With r2SCAN+U, we obtain for Ca3Fe2(SeO3)6 (space group R-3c) a total magnetic moment per atom of 0.0 μB per atom.
Calculations on hexagonal ZnPdDy (space group P-62m) with DFT-r2SCAN yield a cell volume per atom of 19 Å³ per atom.
Calculations on TaCrGa (space group Imma) with DFT-r2SCAN yield a plasma frequency of 2.26 eV, a √⟨v_F²⟩ of 2.25 ×10⁵ m/s, an interconnect figure of merit ρλ of 22.6 ×10⁻¹⁶ Ω m², a minimum plasma frequency of 1.56 eV, a largest principal plasma frequency of 3.01 eV and a ρλ along the most favorable axis of 13.3 ×10⁻¹⁶ Ω m².
With DFT-r2SCAN, we obtain for orthorhombic Pd5BaSi2 (space group Immm) an optical absorption per unit volume of a small spherical particle in water between 400 and 700 nm of 20 μm²/μm³ and an optical absorption per unit volume of a small spherical particle in water between 700 and 1350 nm of 6.2 μm²/μm³.
Calculations on orthorhombic Mn2MoB4 (space group Immm) with DFT-r2SCAN yield an elastic constant C11 of 580 GPa, an elastic constant C12 of 141 GPa, an elastic constant C13 of 115 GPa, an elastic constant C22 of 460 GPa, an elastic constant C23 of 125 GPa and an elastic constant C33 of 546 GPa.
Calculations on BaRhPt2In4 (space group R-3m) with DFT-r2SCAN yield an electric field gradient Vzz at Ba of 1.43 ×10²¹ V/m², a quadrupole asymmetry parameter for barium of 0.00, a magnitude of e²qQ/h at the Ba site of 8.18 MHz, a highest ν_NQR(Ba) of 4.09 MHz, an electric field gradient Vzz at Rh of -0.59 ×10²¹ V/m² and a quadrupole asymmetry parameter for rhodium of 0.00.
With r2SCAN+U, we obtain for orthorhombic AlCuKF6 (space group Pnma) an average K Bader charge of 0.92 e, an average Cu Bader charge of 1.47 e, an average Al Bader charge of 2.64 e and an average F Bader charge of -0.84 e.
With DFT-r2SCAN, we obtain for the 99Ru Mössbauer parameters of monoclinic RuKRb2O4 (space group C2) an isomer shift (IS) at the Ru site relative to Ru metal of 0.23 mm/s, a nuclear quadrupole coupling constant of ruthenium of 0.15 mm/s, an electric field gradient Vzz at Ru of 1.99 ×10²¹ V/m² and a quadrupole asymmetry parameter for ruthenium of 0.94.